First-principles data

We ran r2SCAN meta-GGA on Na4Si3Ge (space group Pmm2, No. 25) (-0.5% (010) biaxial strain) and found that its longest distance from Na to its first shell of neighbours is 3.803 Å and its strain normal to the (010) plane is 0.330 %.
We ran DFT (PBEsol) on α-NaHg (at 1 GPa) and found that its longest distance from Na to its first shell of neighbours is 3.983 Å and its change in volume is -5.031 %.
We ran r2SCAN meta-GGA on NaAgTa2N4 (space group P1, No. 1) (at 4 GPa) and found that its longest distance from Na to its first shell of neighbours is 2.373 Å and its change in volume is -3.754 %.
We ran r2SCAN meta-GGA on O'3-NaNiO2 (space group C2/m, No. 12) (-1.5% (001) biaxial strain) and found that its longest distance from Na to its first shell of neighbours is 2.326 Å and its strain normal to the (001) plane is 0.965 %.